Simulation summary

Crystal, Functional, Remark, Reaction energy (each species adsorbed separately) [eV]
CH3CH2CH3(ads) → CH3CH2CH2(ads) + H(ads) on the Ru(10-15) surface, optB88-vdW//rev-vdW-DF2, not checked against measurements, -0.26